Computed values

Crystal  Space group  Case  Functional  Remark  Result
bixbyite In2O3  Ia-3  Zn on In's site next to interstitial F, charge -1, spin 1/2, on the In site with 6 O at a mean 2.18 Å, about C1 symmetry, nucleus: In with 6 O at 2.11 to 2.24 Å, 3.53 Å from the atom with the most spin  DFT-HSE06  the isotropic part lacks core polarization  ¹¹⁵In HFC tensor principal value closest to zero -16.1 MHz; intermediate-magnitude principal value of the ¹¹⁵In hyperfine tensor -16.9 MHz; largest-magnitude principal value of the ¹¹⁵In hyperfine tensor -17.6 MHz
Ge(100)-2×1 surface saturated with H–Ge–Ge–OH dimers, all oriented the same way within a row  -  surface O atom (bonded to Ge, and to Ti of the adsorbate; level with the adsorbate-free surface's top heavy atom) beside the adsorbed product of the step O-H* + TiCl4 → O-TiCl3* + HCl, adsorbed at an areal density of 0.78/nm²  PBEsol ΔSCF on r²SCAN+rVV10 geometries  its lab check passed, but had no case like this; the product may have lower forms  E<sub>B</sub>(O 1s) (adsorbate-free surface E<sub>vac</sub> = 0, calibrated to one experimental line) 535.86 eV
Si vacancy with added 3 H near the interface of SiO<sub>2</sub> on Si<sub>0.75</sub>Ge<sub>0.25</sub>(001) strained to Si  -  distance from interface 1 into the Si<sub>0.75</sub>Ge<sub>0.25</sub>: 3.5 Å  DFT-HSE06  one site in one model  M<sub>tot</sub> (spin) for charge state 0 1 μ_B; largest atomic Hirshfeld spin population, on Ge, charge state 0 0.51 μ_B
amorphous SiO<sub>2</sub> with 4.1 F/nm²  -  etch step (*O)SiF3 + CF3(g) → *OCF3 + SiF3(g) (CF3• breaking the last Si-O back bond, from the O side; once the site has reacted with 2 HF), Si site, starting bonds (Å): F 1.56, F 1.57, F 1.57, O 1.60, cell 1.45 nm²  r²SCAN+rVV10  one patch of a glass that a learned potential made; one site of one small amorphous model; the surface is metastable, as it has a lower form  product-state length of the new O-C bond 1.34 Å
gaseous GeCl3(NHMe)  -  name: trichloro(methylamino)germane  binary-encounter-Bethe (BEB) theory on G0W0 levels//ωB97X-D3(BJ)  not checked against measurements  electron energy at the peak of the ionisation cross section 70 eV
a-InGaZnO (In:Ga:Zn = 5:1:6)  -  O atom (bonded to 1 In, 1 Ga and 1 Zn; 3.94 Å from the defect) at an O vacancy holding one H (charge +1; as H on metal; the missing O was bonded to 3 In; nearest metals In at 2.1 Å, In at 2.3 Å, In at 2.5 Å, Zn at 3.4 Å and In at 3.5 Å)  HSE06 on r²SCAN geometries  such values missed their lab check; a learned potential made the glass  electric quadrupole coupling constant C_Q of the O-17 nucleus 2.78 MHz
aqueous cleavage of the Ge-O bond of GeH(GeH3)2-OH (a cluster model of germanium) by water  -  +3 explicit H2O, pure H2O, associative  ωB97M-V/SMD//B3LYP-D4  this method missed its lab check; in ωB97M-V/SMD it lies below a neighboring minimum, so is no barrier from that side  ΔG(separated reactants → TS1) for Ge-O formation with 2 H transfers at 25 °C 98.5 kJ/mol; free energy at 25 °C of the transition state TS2 for Ge–O cleavage with 2-fold H transfer relative to the reactants at infinite separation 98.6 kJ/mol
diamond cubic Si  -  Au–Na complex (Au<sub>Si</sub>–Na<sub>i</sub>), charge -2, atom: Si with 3 Si at 2.32 to 2.40 Å, 1 Au at 2.44 Å and 1 Na at 2.76 Å, 2.4 Å from the defect  PBEsol ΔSCF on r²SCAN geometries  such values missed their lab check; one k-point can split like atoms by about 0.3 eV; the frozen core may make Si's shifts 10 to 20% too large  E<sub>B</sub>(Si 2p) − E<sub>B</sub>(Si 2p, perfect crystal) -1.06 eV